Calculated properties

Task: estimate the LAK on r2SCAN geometries result for a Zn atom (bonded to 4 O; to 5 O without the defect; 3.84 Å from the defect) at an O vacancy (charge +2; the missing O was bonded to 2 In and 2 Zn; nearest metals Zn at 1.7 Å, In at 2.2 Å, In at 2.3 Å, Zn at 2.9 Å and Zn at 3.2 Å) in a-In-Zn-O (cation ratio In:Zn = 1:2) (remark: such values missed their lab check; a learned potential made the glass).
Answer: ⁶⁷Zn NMR quadrupolar coupling parameter C_Q 26.0 MHz

Task: estimate the LAK on r2SCAN geometries result for a Zn atom (bonded to 4 O at 1.93 to 1.99 Å) in a-Ga-Zn-O (cation ratio Ga:Zn = 1:5) (quenched, defect-free, sample ID 3) (remark: such values missed their lab check; a learned potential made the glass; the sign means little, as η is near 1).
Answer: ⁶⁷Zn NMR quadrupolar coupling parameter C_Q 14.2 MHz

Task: estimate the r2SCAN with semicore states result for a Zn atom (bonded to 4 O at 1.92 to 2.03 Å) in a-Ga-Zn-O (cation ratio Ga:Zn = 1:2) (quenched, defect-free, sample ID 6) (remark: such values missed their lab check; a learned potential made the glass).
Answer: ⁶⁷Zn NMR quadrupolar coupling parameter C_Q 17.7 MHz

Task: estimate the HSE06 on r2SCAN geometries result for a Zn atom (neighbours O at 1.93, 2.00 and 2.05 Å; H at 1.66 Å; nearest metal Zn at 2.92 Å; 1.66 Å from the defect) at an O vacancy holding two H (charge 0; as two H on metals; the missing O was bonded to 4 Zn; nearest metals Zn at 1.8 Å, Zn at 2.1 Å, Zn at 2.4 Å, Zn at 2.8 Å and Ga at 3.4 Å) in amorphous indium gallium zinc oxide with an atomic ratio of In:Ga:Zn = 1:3:6 (remark: such values missed their lab check; a learned potential made the glass).
Answer: ⁶⁷Zn NMR quadrupolar coupling parameter C_Q -14.2 MHz and ηQ 0.43

Task: estimate the r2SCAN result for a Zn atom (bonded to 4 O; 3.93 Å from the defect) at interstitial H (charge -1; as a hydroxyl; nearest metals Ga at 2.5 Å, In at 2.7 Å, In at 3.0 Å, Ga at 3.1 Å and Zn at 3.1 Å) in amorphous indium gallium zinc oxide with an atomic ratio of In:Ga:Zn = 1:2:1 (remark: such values missed their lab check; a learned potential made the glass; it may ionize in a larger cell; metals trap two of the electrons, and in HSE06 such forms are almost never as stable as charge +1; the sign means little, as η is near 1).
Answer: ⁶⁷Zn NMR quadrupolar coupling parameter C_Q -19.7 MHz and ηQ 0.90

Q: What does HSE06 on r2SCAN geometries give for a Zn atom (bonded to 3 O and 2 H; to 4 O without the defect; 1.73 Å from the defect) at an O vacancy holding two H (charge 0; as two H on metals; the missing O was bonded to 2 Ga and 1 Zn; nearest metals Ga at 1.7 Å, Zn at 1.8 Å, Ga at 2.1 Å, Ga at 3.0 Å and Ga at 3.3 Å) in a-Ga-Zn-O (cation ratio Ga:Zn = 2:1) (remark: such values missed their lab check; a learned potential made the glass)?
A: The ⁶⁷Zn NMR quadrupolar coupling parameter C_Q is 20.1 MHz.

Q: What does LAK on r2SCAN geometries give for a Zn atom (bonded to 5 O; 3.90 Å from the defect) at an O vacancy (charge +2; the missing O was bonded to 2 In and 2 Zn; nearest metals Zn at 1.8 Å, Zn at 2.0 Å, In at 2.4 Å, In at 2.4 Å and Ga at 3.1 Å) in amorphous indium gallium zinc oxide with an atomic ratio of In:Ga:Zn = 5:1:3 (remark: such values missed their lab check; a learned potential made the glass; includes a lasting rearrangement of the glass)?
A: The ⁶⁷Zn NMR quadrupolar coupling parameter C_Q is 18.6 MHz.

Q: What does HSE06 on r2SCAN geometries give for a Zn atom (bonded to 4 O; 3.40 Å from the defect) at an O vacancy (charge 0; the missing O was bonded to 2 In and 1 Ga; nearest metals In at 1.5 Å, In at 2.0 Å, Ga at 2.1 Å, Ga at 3.2 Å and Zn at 3.4 Å) in amorphous indium gallium zinc oxide with an atomic ratio of In:Ga:Zn = 2:1:2 (remark: such values missed their lab check; a learned potential made the glass)?
A: The ⁶⁷Zn NMR quadrupolar coupling parameter C_Q is 9.5 MHz.

Q: What does r2SCAN with semicore states give for a Zn atom (bonded to 4 O at 1.90 to 2.05 Å) in amorphous indium gallium zinc oxide with an atomic ratio of In:Ga:Zn = 2:1:3 (quenched, defect-free, sample ID 6) (remark: such values missed their lab check; a learned potential made the glass)?
A: The ⁶⁷Zn NMR quadrupolar coupling parameter C_Q is -22.0 MHz.

Q: What does r2SCAN with semicore states give for a Zn atom (bonded to 4 O at 1.89 to 2.09 Å) in amorphous In-Ga-Zn oxide (In:Ga:Zn = 3:1:1) (defect-free, quenched sample 6) (remark: such values missed their lab check; a learned potential made the glass)?
A: The ⁶⁷Zn NMR quadrupolar coupling parameter C_Q is -25.6 MHz.

Q: What does r2SCAN with semicore states give for a Zn atom (bonded to 4 O at 1.98 to 2.02 Å) in amorphous indium gallium zinc oxide with an atomic ratio of In:Ga:Zn = 1:1:2 (quenched, defect-free, sample ID 8) (remark: such values missed their lab check; a learned potential made the glass)?
A: The ⁶⁷Zn NMR quadrupolar coupling parameter C_Q is -13.3 MHz.

Q: What does HSE06 on r2SCAN geometries give for a Zn atom (bonded to 4 O; 3.21 Å from the defect) at interstitial H (charge -1; as a hydroxyl; nearest metals Zn at 2.5 Å, Zn at 2.5 Å, Zn at 2.6 Å, Zn at 2.7 Å and In at 2.9 Å) in amorphous In-Zn oxide (In:Zn = 1:5) (remark: such values missed their lab check; a learned potential made the glass; it may ionize in a larger cell; metals trap two of the electrons, and in HSE06 such forms are almost never as stable as charge +1; includes a lasting rearrangement of the glass)?
A: The ⁶⁷Zn NMR quadrupolar coupling parameter C_Q is 7.8 MHz.

Q: What does r2SCAN give for a Zn atom (bonded to 4 O and 1 H; to 6 O without the defect; 1.92 Å from the defect) at an O vacancy holding one H (charge -1; as H on metal; the missing O was bonded to 1 In and 3 Zn; nearest metals Zn at 1.7 Å, Zn at 1.9 Å, In at 2.0 Å, Zn at 2.1 Å and Zn at 3.3 Å) in amorphous indium gallium zinc oxide with an atomic ratio of In:Ga:Zn = 3:1:2 (remark: such values missed their lab check; a learned potential made the glass; it may ionize in a larger cell; metals trap two of the electrons, and in HSE06 such forms are almost never as stable as charge +1)?
A: The ⁶⁷Zn NMR quadrupolar coupling parameter C_Q is 24.3 MHz and the ηQ is 0.52.

Task: estimate the LAK on r2SCAN geometries result for a Zn atom (bonded to 4 O at 1.92 to 2.22 Å) (the higher in coupling of 2 such) in a-Ga-Zn-O (cation ratio Ga:Zn = 1:1) (quenched, defect-free, sample ID 5) (remark: such values missed their lab check; a learned potential made the glass).
Answer: ⁶⁷Zn NMR quadrupolar coupling parameter C_Q 30.1 MHz

Q: What does LAK on r2SCAN geometries give for a Zn atom (bonded to 5 O; 3.10 Å from the defect) at an O vacancy holding one H (charge -1; as H on metal; the missing O was bonded to 1 In and 3 Zn; nearest metals Zn at 1.9 Å, Zn at 2.0 Å, Zn at 2.1 Å, In at 2.2 Å and Zn at 3.1 Å) in a-In-Zn-O (cation ratio In:Zn = 1:3) (remark: such values missed their lab check; a learned potential made the glass; it may ionize in a larger cell; metals trap two of the electrons, and in HSE06 such forms are almost never as stable as charge +1)?
A: The ⁶⁷Zn NMR quadrupolar coupling parameter C_Q is -29.2 MHz.

Task: estimate the r2SCAN result for a Zn atom (bonded to 4 O; 3.98 Å from the defect) (the lower in coupling of 2 such) at an O vacancy holding one H (charge -1; as H on metal; the missing O was bonded to 1 Ga and 2 Zn; nearest metals Zn at 1.2 Å, Zn at 1.8 Å, Ga at 1.9 Å, Zn at 3.3 Å and Ga at 3.8 Å) in amorphous InGaZnO4 of low density (5.53 g/cm³) (remark: such values missed their lab check; a learned potential made the glass; it may ionize in a larger cell; metals trap two of the electrons, and in HSE06 such forms are almost never as stable as charge +1).
Answer: ⁶⁷Zn NMR quadrupolar coupling parameter C_Q -21.2 MHz and ηQ 0.13

Task: estimate the HSE06 on r2SCAN geometries result for a Zn atom (bonded to 4 O; 3.53 Å from the defect) at interstitial H (charge -1; as H on metal; nearest metals Zn at 1.9 Å, In at 1.9 Å, Zn at 2.2 Å, Zn at 2.5 Å and Zn at 3.2 Å) in amorphous indium gallium zinc oxide with an atomic ratio of In:Ga:Zn = 1:1:4 (remark: such values missed their lab check; a learned potential made the glass; usually not the lowest form at this charge; includes a lasting rearrangement of the glass).
Answer: ⁶⁷Zn NMR quadrupolar coupling parameter C_Q -26.3 MHz

Task: estimate the LAK on r2SCAN geometries result for a Zn atom (bonded to 4 O at 1.89 to 1.98 Å) in amorphous indium gallium zinc oxide with an atomic ratio of In:Ga:Zn = 1:3:2 (quenched, defect-free, sample ID 6) (remark: such values missed their lab check; a learned potential made the glass).
Answer: ⁶⁷Zn NMR quadrupolar coupling parameter C_Q 22.2 MHz

Q: What does LAK on r2SCAN geometries give for a Zn atom (bonded to 4 O; 3.98 Å from the defect) at an O vacancy holding one H (charge +1; as H on metal; the missing O was bonded to 2 In and 1 Zn; nearest metals Zn at 1.9 Å, In at 2.2 Å, In at 2.6 Å, Zn at 2.7 Å and In at 3.3 Å) in a-In-Zn-O (cation ratio In:Zn = 5:1) (remark: such values missed their lab check; a learned potential made the glass; includes a lasting rearrangement of the glass; the sign means little, as η is near 1)?
A: The ⁶⁷Zn NMR quadrupolar coupling parameter C_Q is -24.8 MHz.

Q: What does LAK on r2SCAN geometries give for a Zn atom (bonded to 4 O; to 5 O without the defect; 2.84 Å from the defect) at interstitial H (charge -1; as H on metal; nearest metals Zn at 1.7 Å, In at 1.9 Å, Zn at 2.8 Å, Zn at 3.0 Å and Zn at 3.4 Å) in a-In-Zn-O (cation ratio In:Zn = 2:1) (remark: such values missed their lab check; a learned potential made the glass; usually not the lowest form at this charge; includes a lasting rearrangement of the glass; the sign means little, as η is near 1)?
A: The ⁶⁷Zn NMR quadrupolar coupling parameter C_Q is 25.0 MHz.

Q: What does LAK on r2SCAN geometries give for a Zn atom (bonded to 4 O; 3.94 Å from the defect) at an O vacancy (charge 0; the missing O was bonded to 2 In and 1 Ga; nearest metals Ga at 1.6 Å, In at 1.8 Å, In at 2.5 Å, In at 3.3 Å and In at 3.5 Å) in amorphous In-Ga-Zn oxide (In:Ga:Zn = 4:1:1) (remark: such values missed their lab check; a learned potential made the glass)?
A: The ⁶⁷Zn NMR quadrupolar coupling parameter C_Q is 8.8 MHz.

Task: estimate the LAK on r2SCAN geometries result for a Zn atom (bonded to 5 O at 1.96 to 2.26 Å) in amorphous indium gallium zinc oxide with an atomic ratio of In:Ga:Zn = 1:4:1 (quenched, defect-free, sample ID 8) (remark: such values missed their lab check; a learned potential made the glass).
Answer: ⁶⁷Zn NMR quadrupolar coupling parameter C_Q -29.0 MHz